DFT results

[DFT (LDA)] Nb₃Bi (Pm-3n, #223), Sb_Bi defect, 1/8 substitution (remark: doubtful: it includes the strain energy of another functional's geometry): energy of substitution = -1.22 eV
[DFT-HSE06] WCr4Al (F-43m), Co substituting for Cr, 1 in 16 (remark: doubtful: it includes the strain energy of another functional's geometry): energy of substitution = 0.31 eV